DFT results

r²SCAN run on m-hafnium oxide, zirconium-copper pair (Zr_Hf–Cu_i), charge +3 (remark: such values missed their lab check) finished: initial-state O 1s core-level binding-energy shift relative to the perfect crystal, averaged over 2 atoms 3.1 Å from the defect center = 0.61 eV, O 1s initial-state CLS (binding-energy scale, perfect-crystal reference) of one atom at a distance of 3.4 Å from the defect centre = 0.63 eV, O 1s initial-state CLS (binding-energy scale, perfect-crystal reference) of one atom at a distance of 3.5 Å from the defect centre = 0.82 eV, O 1s initial-state CLS (binding-energy scale, perfect-crystal reference) of one atom at a distance of 3.6 Å from the defect centre = 1.95 eV, O 1s initial-state CLS (binding-energy scale, perfect-crystal reference) of one atom at a distance of 3.7 Å from the defect centre = 0.56 eV, O 1s initial-state CLS (binding-energy scale, perfect-crystal reference) of one atom at a distance of 4.0 Å from the defect centre = 0.50 eV
optB88-vdW//rev-vdW-DF2 run on C adatom overlayer on Rh(100), 1.16 nm² cell finished: adlayer formation energy per adsorbate at 12.0/nm², with gaseous CH4 and H2 as reference states = 1.37 eV
DD-RSH-CAM run on MgZnSe2 in P-4m2, #115, gadolinium-for-zinc substitution (Gd_Zn), an ordered alloy (remark: the carriers may be the host's own; a further charge may be stable; this method missed its lab check) finished: upper limit of the stable charge-state range = 1 e
GGA-PBEsol run on Ag substituting for Cu at the (112)[1-10] symmetric tilt grain boundary in θ-CuAl2, one solute atom per 0.83 nm² (remark: not checked against measurements) finished: energy of the solute at its most stable segregation site minus that on a substitutional site in bulk CuAl2 = -0.38 eV